First-principles data

- C14H16Cl2N2O6 in P-1, (100) plane strained biaxially by -1.2%: r2SCAN+D4 (remark: doubtful) hole effective mass mh* harmonically averaged over directions 4.792 mₑ
- NaInHfF6 in P312, +2% biaxial strain in the (10-10) plane: BLYP hole effective mass mh* harmonically averaged over directions 1.642 mₑ, strain-induced change in total energy 1.394 meV/atom, mean in-plane stress σ∥ (positive = tensile) 0.531 GPa
- C7H5P in Pc: HSE06+D3 (remark: doubtful) hole effective mass mh* harmonically averaged over directions 2.775 mₑ
- SrLu2HfO6 in R-3: DFT (PBEsol) hole effective mass mh* harmonically averaged over directions 3.148 mₑ, arithmetic mean of the Voigt and Reuss shear moduli 64.86 GPa, VRH Young's modulus 165.9 GPa, C11 246.3 GPa, C12 103.4 GPa
- BiNS2F6 in Cmmm, +0.75% shear deformation between [100] and [010]: r2SCAN+D3(BJ) (remark: doubtful) hole effective mass mh* harmonically averaged over directions 1.195 mₑ
- ordered Hf0.25Zr0.75Se3 in Cm, uniaxially strained by +1.5% along [010]: r2SCAN meta-GGA hole effective mass mh* harmonically averaged over directions 0.680 mₑ
- Zn2OCl2 in Fddd, +0.5% uniaxial strain along [001]: DFT (PBEsol) hole effective mass mh* harmonically averaged over directions 1.251 mₑ, strain-induced change in total energy 0.128 meV/atom, stress along the uniaxial loading direction (positive for tension) 0.479 GPa
- ordered CdSe0.75Te0.25 in Cm: r2SCAN meta-GGA hole effective mass mh* harmonically averaged over directions 0.260 mₑ
- Ba4HfSn2RuO12 in R-3m: r2SCAN meta-GGA hole effective mass mh* harmonically averaged over directions 4.505 mₑ, largest atomic spin magnetic moment 1.480 Bohr magnetons
- thiourea (CH4N2S) phase VI, pressure: 6 GPa: rVV10 hole effective mass mh* harmonically averaged over directions 1.498 mₑ
- ordered AgAl0.5Ga0.5S2 in I-42m: MVS hole effective mass mh* harmonically averaged over directions 0.642 mₑ
- ordered PbS0.5Te0.5 in R3m: DFT (PBEsol) hole effective mass mh* harmonically averaged over directions 0.116 mₑ
- TiW2O8 in P-3m1, with the lattice vectors of ZrW2O8: r2SCAN+D3(BJ) (remark: doubtful: it relaxed to a cell whose proportions differ from the given one's by over 8%) hole effective mass mh* harmonically averaged over directions 3.608 mₑ
- ordered Mg0.25Cd0.5Hg0.25S in P3m1: DFT (PBEsol) hole effective mass mh* harmonically averaged over directions 0.307 mₑ, arithmetic mean of the Voigt and Reuss shear moduli 16.86 GPa, VRH Young's modulus 46.25 GPa, C11 84.41 GPa, C12 52.01 GPa
- HfZrPdS6 in P1, (010) plane strained biaxially by -1%: HLE16 (remark: doubtful) hole effective mass mh* harmonically averaged over directions 1.492 mₑ
- chalcopyrite MgSiP2 in I-42d: DFT (PBEsol) hole effective mass mh* harmonically averaged over directions 0.340 mₑ, median optical excitation energy 4.383 eV
- ScSbSe3 in Cc: DFT-LDA hole effective mass mh* harmonically averaged over directions 0.408 mₑ
- Mg2HgSe2Te in Cm: WC (remark: doubtful) hole effective mass mh* harmonically averaged over directions 0.304 mₑ
- GeSiCSn in I2_12_12_1, uniaxially strained by -1% along [010]: DFT (PBEsol) (remark: doubtful: the gap is so narrow that the bands may be inverted) hole effective mass mh* harmonically averaged over directions 0.204 mₑ
- C4H9N7 in P2_1/m: PBEsol+D3 (remark: doubtful) hole effective mass mh* harmonically averaged over directions 8.328 mₑ
- LiAlTiSe4 in I-4: SCAN (remark: doubtful) hole effective mass mh* harmonically averaged over directions 1.267 mₑ
- C2H7N3O2 in P-1, pressure: 1 GPa: r2SCAN+D3(BJ) (remark: doubtful) hole effective mass mh* harmonically averaged over directions 3.138 mₑ
- C6H16O4P2 in P-1: HSE06+D3 (remark: doubtful) hole effective mass mh* harmonically averaged over directions 1.719 mₑ
- MgMn3Te4 in P-43m: DFT (PBEsol) (remark: not the ground state; doubtful: the gap is so narrow that the bands may be inverted) hole effective mass mh* harmonically averaged over directions 0.224 mₑ